Within r²SCAN, MgGeO2F2 in Cmmm is found to have a net magnetic moment μ of 0.0 μ_B/atom.
Within HSE06, La1 Li3 O3 in P63/mmc, hexagonal is found to have a net magnetic moment μ of 0.0 μ_B/atom.
F1 H1 Hg1 O1 in Pmn21, orthorhombic was studied in optB86b-vdW, where its net magnetic moment μ equals 0.0 μ_B/atom.
Within r²SCAN, Al2 B1 Pt5 in I-42m, tetragonal is found to have a net magnetic moment μ of 0.0 μ_B/atom.
Ge2 Mg1 Sr2 in P4/mbm, tetragonal was studied in r²SCAN, where its net magnetic moment μ equals 0.1 μ_B/atom.
Within r²SCAN, CaNi2Si in Pnma is found to have a net magnetic moment μ of 0.0 μ_B/atom.
Within r²SCAN, Ca1 F3 Li1 in R3c, rhombohedral is found to have a net magnetic moment μ of 0.0 μ_B/atom.
HfSeIBr in Pnma was studied in r²SCAN+rVV10, where its net magnetic moment μ equals 0.0 μ_B/atom.
Fe1 Se1 in P4/nmm, tetragonal was studied in r²SCAN, where its net magnetic moment μ equals 0.0 μ_B/atom.
Within r²SCAN+D4, Ag3I2Cl in R3m is found to have a net magnetic moment μ of 0.0 μ_B/atom.
AuTl2 in I4/mcm was studied in r²SCAN, where its net magnetic moment μ equals 0.0 μ_B/atom.
Within r²SCAN, ScNi3B2 in Imma is found to have a net magnetic moment μ of 0.0 μ_B/atom.